{"compound": "MnFeCoPt", "space_group": "I-4m2", "method": "PBEsol+DMFT", "remark": "not the ground state", "max. long-lived d moment (PM state) [μB]": 2.442, "max. d-shell μ_inst [μB]": 2.993}
{"compound": "Cu4As6N12O", "space_group": "I-43m", "method": "PBEsol+DMFT", "max. long-lived d moment (PM state) [μB]": 0.920, "max. d-shell μ_inst [μB]": 0.972}
{"compound": "CoNi2Al3", "space_group": "P4/mmm", "method": "PBEsol+DMFT", "max. long-lived d moment (PM state) [μB]": 0.153, "max. d-shell μ_inst [μB]": 1.325, "quasiparticle mass enhancement 1/Z": 1.232}
{"compound": "CrB-type niobium monoboride", "system": "+2.25% (001) biaxial strain, out-of-plane dimension fixed", "method": "PBEsol+DMFT", "max. long-lived d moment (PM state) [μB]": 0.062, "max. d-shell μ_inst [μB]": 1.688, "quasiparticle mass enhancement 1/Z": 1.075}
{"compound": "FeTi2Si2", "space_group": "P4/mbm", "method": "PBEsol+DMFT", "max. long-lived d moment (PM state) [μB]": 0.711, "max. d-shell μ_inst [μB]": 1.809, "quasiparticle mass enhancement 1/Z": 1.882}
{"compound": "FeCoSi", "space_group": "Pnma", "system": "at 2.5 GPa", "method": "PBEsol+DMFT", "max. long-lived d moment (PM state) [μB]": 0.613, "max. d-shell μ_inst [μB]": 1.790, "quasiparticle mass enhancement 1/Z": 1.645}
{"compound": "Ca2FeIr4Ge3", "space_group": "P-4m2", "method": "PBEsol+DMFT", "max. long-lived d moment (PM state) [μB]": 2.459, "max. d-shell μ_inst [μB]": 2.702}
{"compound": "IrCuN4", "space_group": "Cmmm", "method": "PBEsol+DMFT", "remark": "doubtful: the run may have ended in a false, metastable or unconverged electronic or spin state", "max. long-lived d moment (PM state) [μB]": 0.014, "max. d-shell μ_inst [μB]": 0.654, "quasiparticle mass enhancement 1/Z": 1.005}
{"compound": "ScCr2Ge2", "space_group": "I4/mmm", "system": "-1% biaxial strain parallel to (001)", "method": "PBEsol+DMFT", "max. long-lived d moment (PM state) [μB]": 2.515, "max. d-shell μ_inst [μB]": 3.090}
{"compound": "CoNi5", "space_group": "P2/m", "system": "+1% biaxial strain parallel to (100)", "method": "PBEsol+DMFT", "max. long-lived d moment (PM state) [μB]": 1.222, "max. d-shell μ_inst [μB]": 1.737, "quasiparticle mass enhancement 1/Z": 2.481}
{"compound": "Cr4ZrSe8", "space_group": "P-3m1", "system": "+1.5% biaxial strain parallel to (0001)", "method": "PBEsol+DMFT", "max. long-lived d moment (PM state) [μB]": 3.083, "max. d-shell μ_inst [μB]": 3.337}
{"compound": "Mo3VS8", "space_group": "P-6m2", "system": "at 1.5 GPa", "method": "PBEsol+DMFT", "max. long-lived d moment (PM state) [μB]": 0.456, "max. d-shell μ_inst [μB]": 1.812, "quasiparticle mass enhancement 1/Z": 1.411}
{"compound": "Ca2CoPdZn", "space_group": "Imm2", "method": "PBEsol+DMFT", "max. long-lived d moment (PM state) [μB]": 0.498, "max. d-shell μ_inst [μB]": 1.330, "quasiparticle mass enhancement 1/Z": 1.635}
{"compound": "CuCo7", "space_group": "P-6m2", "method": "PBEsol+DMFT", "max. long-lived d moment (PM state) [μB]": 0.853, "max. d-shell μ_inst [μB]": 1.627, "quasiparticle mass enhancement 1/Z": 2.414}
{"compound": "BaMnNiP2", "space_group": "I-4m2", "system": "+1.5% [001]/[100] shear strain", "method": "PBEsol+DMFT", "max. long-lived d moment (PM state) [μB]": 0.614, "max. d-shell μ_inst [μB]": 2.081, "quasiparticle mass enhancement 1/Z": 1.437}
{"compound": "MoAlO2", "space_group": "R-3m", "method": "PBEsol+DMFT", "max. long-lived d moment (PM state) [μB]": 0.110, "max. d-shell μ_inst [μB]": 1.622, "quasiparticle mass enhancement 1/Z": 1.133}
{"compound": "Co3Ir4", "space_group": "I4/mmm", "method": "PBEsol+DMFT", "max. long-lived d moment (PM state) [μB]": 0.721, "max. d-shell μ_inst [μB]": 1.609, "quasiparticle mass enhancement 1/Z": 1.792}
{"compound": "Co7Ni2Cu", "space_group": "P3m1", "method": "PBEsol+DMFT", "max. long-lived d moment (PM state) [μB]": 0.818, "max. d-shell μ_inst [μB]": 1.627, "quasiparticle mass enhancement 1/Z": 2.207}
{"compound": "Co4PdCu", "space_group": "P-6", "method": "PBEsol+DMFT", "max. long-lived d moment (PM state) [μB]": 1.157, "max. d-shell μ_inst [μB]": 1.710, "quasiparticle mass enhancement 1/Z": 3.006}
{"compound": "ZrV2N", "space_group": "Cmmm", "system": "at 10 GPa", "method": "PBEsol+DMFT", "max. long-lived d moment (PM state) [μB]": 0.214, "max. d-shell μ_inst [μB]": 1.826, "quasiparticle mass enhancement 1/Z": 1.242}
{"compound": "Cr4CoGaS8", "space_group": "F-43m", "method": "PBEsol+DMFT", "max. long-lived d moment (PM state) [μB]": 2.972, "max. d-shell μ_inst [μB]": 3.229}
{"compound": "MnNiSi", "space_group": "Cm", "method": "PBEsol+DMFT", "max. long-lived d moment (PM state) [μB]": 1.667, "max. d-shell μ_inst [μB]": 2.488, "quasiparticle mass enhancement 1/Z": 2.721}
{"compound": "Pt2RhCo4Ni", "space_group": "P4/mmm", "method": "PBEsol+DMFT", "max. long-lived d moment (PM state) [μB]": 1.046, "max. d-shell μ_inst [μB]": 1.725, "quasiparticle mass enhancement 1/Z": 2.335}
{"compound": "Mn2InN", "space_group": "P63/mmc", "method": "PBEsol+DMFT", "remark": "not the ground state", "max. long-lived d moment (PM state) [μB]": 1.770, "max. d-shell μ_inst [μB]": 2.602, "quasiparticle mass enhancement 1/Z": 4.097}
{"compound": "Mg2Co3Ga", "space_group": "R-3m", "method": "PBEsol+DMFT", "max. long-lived d moment (PM state) [μB]": 0.715, "max. d-shell μ_inst [μB]": 1.507, "quasiparticle mass enhancement 1/Z": 2.413}
{"compound": "Ta2CoAl3", "space_group": "R-3m", "method": "PBEsol+DMFT", "max. long-lived d moment (PM state) [μB]": 0.252, "max. d-shell μ_inst [μB]": 1.402, "quasiparticle mass enhancement 1/Z": 1.194}
{"compound": "HfZrVS6", "space_group": "R3", "method": "PBEsol+DMFT", "max. long-lived d moment (PM state) [μB]": 1.048, "max. d-shell μ_inst [μB]": 1.909, "quasiparticle mass enhancement 1/Z": 1.930}
{"compound": "TiFe2In", "space_group": "P4/mmm", "method": "PBEsol+DMFT", "max. long-lived d moment (PM state) [μB]": 0.662, "max. d-shell μ_inst [μB]": 1.838, "quasiparticle mass enhancement 1/Z": 1.942}
{"compound": "PtCo3", "space_group": "Pm-3m", "system": "-2.4% biaxial strain in the (110) plane, other dimensions held", "method": "PBEsol+DMFT", "max. long-lived d moment (PM state) [μB]": 0.721, "max. d-shell μ_inst [μB]": 1.608, "quasiparticle mass enhancement 1/Z": 2.038}
{"compound": "MnPtO4", "space_group": "C2/m", "method": "PBEsol+DMFT", "max. long-lived d moment (PM state) [μB]": 3.000, "max. d-shell μ_inst [μB]": 3.192}
{"compound": "Gd2MoO2", "space_group": "I4/mmm", "method": "PBEsol+DMFT", "max. long-lived d moment (PM state) [μB]": 4.088, "max. d-shell μ_inst [μB]": 4.199}
{"compound": "DyRu2BP", "space_group": "Cmcm", "method": "PBEsol+DMFT", "max. long-lived d moment (PM state) [μB]": 0.065, "max. d-shell μ_inst [μB]": 1.486, "quasiparticle mass enhancement 1/Z": 1.105}